- MoTe2(0001) slab in #194, 2H polytype, 28.4 Å slab, relaxed in the 1×1 cell, cut between atomic planes 3.52 Å apart, with Te outermost on both sides, for the outermost Te atom: r2SCAN+rVV10 out-of-plane displacement Δz from the bulk site (positive outward) 0.01 angstrom, lateral displacement relative to the bulk-terminated position 0.00 angstrom, Bader charge -0.32 e, closest Te-Mo contact 2.722 angstrom
- ZrAl3(001) slab in #139, D023 structure, 17.2 Å slab, relaxed in the 1×1 cell, cut between atomic planes 2.14 Å apart, with 1 Al per cell outermost on one side and 2 Al per cell on the other, on the side cut with 2 Al per cell outermost, for the Al atom 2.09 Å below the outermost atom: DFT (r2SCAN) (remark: r2SCAN probably overstates the clean faces' magnetism) out-of-plane displacement Δz from the bulk site (positive outward) -0.05 angstrom, lateral displacement relative to the bulk-terminated position 0.00 angstrom, Bader charge -0.30 e, closest Al-Zr contact 2.829 angstrom, magnetic moment on the atom 0.00 μB
- Co in #225, kink in the {100}-microfaceted close-packed step (A step) on the (111) surface, unreconstructed, from the vicinal (659) surface with kinks 8.6 Å apart and terraces 8.1 Å wide, for the Co atom with 11 neighbours within 2.94 Å: DFT-PBEsol outward displacement from the bulk position normal to the vicinal surface 0.04 angstrom, average relative bond-length change Δd/d_bulk -0.4 %, occupied d-band center relative to the Fermi level -2.28 eV, magnetic moment on the atom 1.66 μB
- SiC(10-10) slab in #186, 6H polytype, 16.0 Å slab, relaxed in the 1×1 cell, a cut that shares one atomic plane's atoms between the two sides, with Si and C outermost on both sides, for the Si atom 0.12 Å below the outermost atom: DFT (r2SCAN) (remark: may depend on the slab's thickness) out-of-plane displacement Δz from the bulk site (positive outward) -0.22 angstrom, lateral displacement relative to the bulk-terminated position 0.11 angstrom, Bader charge 2.48 e, closest Si-C contact 1.716 angstrom, magnetic moment on the atom 0.00 μB
- TiO2(101) slab in #141, anatase structure, 17.6 Å slab, relaxed in the 1×1 cell, cut between atomic planes 1.18 Å apart, with O outermost on both sides, for the outermost O atom: DFT (r2SCAN) (remark: may depend on the slab's thickness) out-of-plane displacement Δz from the bulk site (positive outward) -0.02 angstrom, lateral displacement relative to the bulk-terminated position 0.23 angstrom, Bader charge -1.04 e, closest O-Ti contact 1.817 angstrom
- TiSi in Pnma, (001) surface, FeB-type structure, axes b < c < a, 20.0 Å slab, relaxed in the 1×1 cell, cut between atomic planes 1.28 Å apart, with Ti outermost on both sides, for the Si atom 0.92 Å below the outermost atom: DFT (r2SCAN) out-of-plane displacement Δz from the bulk site (positive outward) 0.15 angstrom, lateral displacement relative to the bulk-terminated position 0.04 angstrom, Bader charge -0.98 e, nearest-neighbor Si-Si distance 2.462 angstrom
- Si2N2O(100) slab in #36, sinoite structure, axes c < b < a, 17.8 Å slab, relaxed in the 1×1 cell, a cut that shares one atomic plane's atoms between the two sides, with O outermost on both sides, for the Si atom 1.22 Å below the outermost atom: DFT (r2SCAN) (remark: may depend on the slab's thickness; the clean faces are a reconstruction, which may need heat to form; the slab may have begun to change phase, so it may depend on the thickness) out-of-plane displacement Δz from the bulk site (positive outward) -0.23 angstrom, lateral displacement relative to the bulk-terminated position 0.53 angstrom, Bader charge 3.09 e, closest Si-O contact 1.732 angstrom
- Pt in #225, step edge parallel to [011] between (100) terraces, unreconstructed, one layer high, from the vicinal (7 -1 1) surface with terraces 9.7 Å wide, mean over the Pt atoms with 8 neighbours within 3.32 Å: DFT-PBEsol outward displacement from the bulk position normal to the vicinal surface -0.08 angstrom, average relative bond-length change Δd/d_bulk -1.2 %, occupied d-band center relative to the Fermi level -2.67 eV
- InAs in F-43m, (100) surface, 18.3 Å slab, relaxed in the 1×1 cell, cut between atomic planes 1.53 Å apart, with In outermost on one side and As on the other, on the side cut with In outermost, for the outermost In atom: DFT (r2SCAN) (remark: the clean faces are a reconstruction, which may need heat to form; may depend on the slab's thickness) out-of-plane displacement Δz from the bulk site (positive outward) -0.17 angstrom, lateral displacement relative to the bulk-terminated position 1.13 angstrom, Bader charge 0.46 e, closest In-As contact 2.767 angstrom
- NiAl3(001) slab in #62, cementite-type structure, axes c < a < b, 19.0 Å slab, relaxed in the 1×1 cell, cut between atomic planes 1.10 Å apart, with Al outermost on both sides, for the Al atom 0.07 Å below the outermost atom: DFT (r2SCAN) out-of-plane displacement Δz from the bulk site (positive outward) -0.07 angstrom, lateral displacement relative to the bulk-terminated position 0.16 angstrom, Bader charge 0.66 e, closest Al-Ni contact 2.34 angstrom
- W in #229, [01-1] step (for a miscut toward (111)) on the (211) surface, unreconstructed, one layer high, from the vicinal (433) surface with terraces 6.4 Å wide, for the W atom with 7 neighbours within 3.28 Å: DFT-PBEsol outward displacement from the bulk position normal to the vicinal surface -0.26 angstrom, average relative bond-length change Δd/d_bulk -4.5 %, occupied d-band center relative to the Fermi level -2.12 eV
- TiB2(11-20) slab in #191, AlB2-type structure, 16.6 Å slab, relaxed in the 1×1 cell, cut between atomic planes 1.51 Å apart, with Ti and B outermost on both sides, for the Ti atom 1.50 Å below the outermost atom: DFT (r2SCAN) out-of-plane displacement Δz from the bulk site (positive outward) 0.03 angstrom, lateral displacement relative to the bulk-terminated position 0.00 angstrom, Bader charge 1.53 e, closest Ti-B contact 2.329 angstrom
- TaN(10-10) slab in #189, ε-phase structure, 18.0 Å slab, relaxed in the 1×1 cell, cut between atomic planes 1.50 Å apart, with Ta and N outermost on one side and Ta on the other, on the side cut with Ta outermost, for the N atom 0.12 Å below the outermost atom: DFT (r2SCAN) (remark: r2SCAN probably overstates the clean faces' magnetism; may depend on the slab's thickness) out-of-plane displacement Δz from the bulk site (positive outward) -0.02 angstrom, lateral displacement relative to the bulk-terminated position 0.01 angstrom, Bader charge -1.58 e, closest N-Ta contact 2.069 angstrom, magnetic moment on the atom 0.03 μB
- Bi(11-20) slab in #166, A7 structure, 15.9 Å slab, relaxed in the 1×1 cell, cut between atomic planes 2.27 Å apart, for the outermost Bi atom: DFT (r2SCAN) (remark: may depend on the slab's thickness) out-of-plane displacement Δz from the bulk site (positive outward) -0.19 angstrom, lateral displacement relative to the bulk-terminated position 0.19 angstrom, Bader charge -0.02 e, nearest-neighbor Bi-Bi distance 2.937 angstrom
- CuPd(111) slab in #221, 15.5 Å slab, relaxed in the 1×1 cell, cut between atomic planes 0.86 Å apart, with Cu outermost on one side and Pd on the other, on the side cut with Cu outermost, for the Pd atom 2.46 Å below the outermost atom: DFT (r2SCAN) out-of-plane displacement Δz from the bulk site (positive outward) -0.05 angstrom, lateral displacement relative to the bulk-terminated position 0.00 angstrom, Bader charge -0.23 e, closest Pd-Cu contact 2.46 angstrom
- Os in P63/mmc, (0001) surface, 17.3 Å slab, relaxed in the 1×1 cell, cut between atomic planes 2.16 Å apart, for the outermost Os atom: DFT (r2SCAN) out-of-plane displacement Δz from the bulk site (positive outward) -0.07 angstrom, lateral displacement relative to the bulk-terminated position 0.00 angstrom, Bader charge -0.08 e, nearest-neighbor Os-Os distance 2.611 angstrom
- Rh in #225, step edge parallel to [1-12] between (110) terraces, unreconstructed, one layer high, from the vicinal (5 3 -1) surface with terraces 4.4 Å wide, for the Rh atom with 8 neighbours within 3.20 Å: DFT-PBEsol outward displacement from the bulk position normal to the vicinal surface -0.08 angstrom, average relative bond-length change Δd/d_bulk -1.4 %, occupied d-band center relative to the Fermi level -2.50 eV
- PbS(111) slab in #225, 17.3 Å slab, relaxed in the 1×1 cell, cut between atomic planes 1.73 Å apart, with Pb outermost on one side and S on the other, on the side cut with Pb outermost, for the outermost Pb atom: DFT (r2SCAN) (remark: may depend on the slab's thickness) out-of-plane displacement Δz from the bulk site (positive outward) 0.29 angstrom, lateral displacement relative to the bulk-terminated position 0.00 angstrom, Bader charge 0.70 e, closest Pb-S contact 2.785 angstrom, magnetic moment on the atom 0.00 μB
- IrAl3 in P63/mmc, (11-20) surface, Na3As-type structure, 17.1 Å slab, relaxed in the 1×1 cell, cut between atomic planes 2.13 Å apart, with Ir and Al outermost on both sides, for the outermost Al atom: DFT (r2SCAN) out-of-plane displacement Δz from the bulk site (positive outward) 0.15 angstrom, lateral displacement relative to the bulk-terminated position 0.01 angstrom, Bader charge 1.03 e, closest Al-Ir contact 2.5 angstrom
- Ni in Fm-3m, step along [010] on the (100) surface, unreconstructed, one layer high, from the vicinal (701) surface with terraces 12.1 Å wide, for the Ni atom with 6 neighbours within 2.94 Å: DFT-PBEsol outward displacement from the bulk position normal to the vicinal surface -0.11 angstrom, average relative bond-length change Δd/d_bulk -2.6 %, occupied d-band center relative to the Fermi level -1.59 eV, magnetic moment on the atom 0.78 μB
- HfB2 in P6/mmm, (10-10) surface, AlB2-type structure, 16.3 Å slab, relaxed in the 1×1 cell, cut between atomic planes 0.91 Å apart, with Hf outermost on one side and B on the other, on the side cut with B outermost, for the B atom 2.42 Å below the outermost atom: DFT (r2SCAN) (remark: r2SCAN probably overstates the clean faces' magnetism) out-of-plane displacement Δz from the bulk site (positive outward) 0.00 angstrom, lateral displacement relative to the bulk-terminated position 0.00 angstrom, Bader charge -0.84 e, nearest-neighbor B-B distance 1.809 angstrom